First-principles data

* Sc4Ru2PdGa (R-3m), (11-20) surface, 9.1 Å film: DFT-r2SCAN average nearest-neighbor distance ⟨d$_{NN}$⟩ 2.695 Å, vertical distance between the film's topmost and bottommost nuclei 7.166 Å, minimum nearest-neighbour distance 2.580 Å
* TiPt$_{2}$S$_{2}$Se$_{4}$ (P$\bar{3}$m1), P substitutional on Se (P$_\text{Se}$) (site 1 of 2), 1 of 16 replaced: rVV10 energy of substitution 0.58 eV
* Mg$_{5}$TiIr$_{6}$ (Immm), (001) surface, t$_{film}$ = 6.5 Å: PET-OMAD-S (machine-learned potential) surface energy per unit area 1.86 J/m^2
* ScMnPt$_{2}$ (I4/mmm), (100) surface, t$_{film}$ = 8.2 Å: DFT-PBEsol magnetic moment 1.05 μ_B/atom
* Ta$_{5}$Ru$_{6}$Ni (Immm): DFT-HSE06 (remark: doubtful: it includes the strain energy of another functional's geometry) ΔH$_{f}$ -0.49 eV atom⁻¹
* CdZnSeTe (Pm), Bi substitutional on Te (Bi$_\text{Te}$) (next to 1 Cd and 3 Zn), 1 of 8 replaced: DFT-HSE06 calculated largest spacing between adjacent energy levels near the Fermi level 1.047 eV, calculated E$_{LUMO}$ − E$_{HOMO}$ 0.000 eV
* GeSiO4 (Pmmm), neutral Si vacancy (site 2 of 2), 48-atom cell, from the pure elements: SCAN+rVV10 (remark: doubtful: it includes the strain energy of another functional's geometry) defect formation energy 15.31 eV
* InGa4AlSb6 (Cm): r2SCAN+D4 volume per atom 29.5 Å3/atom
* CaAs2 (Pnma), (001) surface, 20.7 Å film: DFT-r2SCAN average nearest-neighbor distance ⟨d$_{NN}$⟩ 2.683 Å, vertical distance between the film's topmost and bottommost nuclei 19.21 Å, minimum nearest-neighbour distance 2.473 Å
* Ti5Si (Cmmm): DFT-PBEsol (remark: doubtful: it relaxed to a cell whose proportions differ from the given one's by over 8%) volume per atom 15.6 Å3/atom
* Li$_{2}$ScMnSe$_{4}$ (P2/m), neutral vacancy on the Se sublattice (V$_\text{Se}$) (next to 3 Li, 2 Mn and 1 Sc), 32-site supercell: DFT-HSE06 DOS within ~0.4 eV of E$_{F}$ 0.080 states/eV per atom, spin polarization near the Fermi level 98.84 %, total magnetic moment per cell 18 μB, maximum atom-resolved spin moment 4.560 μB
* FeCo$_{2}$Pt$_{3}$Ni$_{2}$ (P4mm): DFT-PBEsol magnetic moment 1.07 μ_B/atom
* Al$_{3}$InN$_{4}$ (Amm2): DFT-PBEsol bulk modulus K 171 GPa
* Ca$_{2}$PN$_{3}$ (Cmce), (001) surface, t$_{film}$ = 5.6 Å: HISS (remark: doubtful: it includes the strain energy of another functional's geometry) surface energy per unit area 1.29 J/m^2
* CdHgZn$_{2}$Te$_{4}$ (Pmm2), Mg substitutional on Zn (Mg$_\text{Zn}$), 1 of 8 replaced: DFT-r2SCAN energy of substitution -0.99 eV
* La$_{2}$VRh$_{3}$As$_{4}$ (P$\bar{4}$m2), neutral vacancy on the La sublattice (v$_\text{La}$), 30-site supercell: DFT-r2SCAN average outward displacement of the defect's nearest neighbors -0.013 Å, maximum host-atom displacement Δr$_{max}$ 0.112 Å